Simulation summary

formula	case	theory	remark	min. E_f over sites (charge state +2) [eV]	min. E_f over sites (charge state 0) [eV]
O vacancy in amorphous In–Ga–Zn–O with a cation ratio In:Ga:Zn of 10:1:1	realization no. 7 of the 177-atom cell, electron chemical potential at the CBM, atomic reference ½O2	HISS	a learned potential made the glass; not checked against measurements	2.18	2.06